Calculated properties

When cubic SnCa3Te4 (Pm-3m, No. 221) is calculated with the study of doping limits (r2SCAN+rVV10, against HSE06's band edges), the n-type doping limit below the conduction-band bottom is 0.51 eV.
When the (30-2) monoclinic Sn2Ru8Fe2Ti5Si3 surface (C2/m, No. 12) (non-spin-polarized) is calculated with r2SCAN+rVV10, the work function is 4.50 eV.
We ran r2SCAN on the (110) Heusler Co2MnTi surface and found that its work function is 4.68 eV.
When Cu at infinite dilution in monoclinic V3Ti3C5 (Cm, No. 8) is calculated with r2SCAN, the heat of solution of Cu is 3.14 eV, the heat of solution of Cu at saturation is 3.14 eV, the change of volume by one atom of Cu is -0.4 Å³ and the excess of the heat at saturation over that from the element is 0.00 eV.
When tetragonal Ir4Ho3Sr2Ge4Si6 (P4/mbm, No. 127) is calculated with r2SCAN, the shear modulus is 65 GPa and the Young's modulus is 165 GPa.
We ran HSE06+D3 on cinnabar-type HgSe (P3221, No. 154) and found that its formation energy is -0.28 eV/atom. In the lab, HgSe (α, F-43m) shows a formation enthalpy of -60 kJ/mol (298.15 K, third-law evaluation, gas flow vapour pressure).
We ran r2SCAN on tetragonal AlLaSrGeO6 (P42/mmc, No. 131) and found that its density is 6.38 g/cm³, its energy above competing phases is 20 meV/atom and its cohesive energy is 6.06 eV/atom.
When AcGaO3 (R-3c) is calculated with r2SCAN, the volume is 12.3 Å³/atom.
When the (0001) trigonal Zr6CsB3Te6 surface (P-31m, No. 162) is calculated with r2SCAN+rVV10, the surface energy is 0.26 J/m2.
When the (10-14) rhombohedral TaThN3 surface (R3c, No. 161) is calculated with r2SCAN, the surface energy is 1.72 J/m2.
We ran HSE06 with spin-orbit coupling on RbCuTe (P63/mmc) and found that its excess of the least direct gap over the band gap by HSE06 with spin-orbit coupling is 0.00 eV and its narrowing of HSE06's band gap by spin-orbit coupling is 0.18 eV.
When monoclinic Hf5Pa3Sr2N10 (C2/m, No. 12) is calculated with r2SCAN, the formation energy is -1.72 eV/atom.
We ran HSE06 with spin-orbit coupling where it matters, at 300 K on tetragonal ZnMgTe2 (I-42d, No. 122) and found that its density-of-states mass of the holes in HSE06 is 0.85 mₑ.
When trigonal ZnMg2As2 (P3m1, No. 156) is calculated with r2SCAN, the formation energy is -0.61 eV/atom.
When a K interstitial defect (K_i) in calcite-type AlBO3 is calculated with r2SCAN, against HSE06's band edges, the defect's donor level, below the conduction-band bottom is 1.91 eV and the defect's deepest level, from the nearer band edge is 1.91 eV.
When Ba7Ge2S6 (Imm2) is calculated with r2SCAN, the shear modulus is 19 GPa and the Young's modulus is 48 GPa.